crystal	space group	system	functional	remark	substitution energy [eV]
chalcopyrite CuBSe2	I-42d	Sn substituting for Cu, 1 in 8	OFR2	doubtful: it includes the strain energy of another functional's geometry	3.34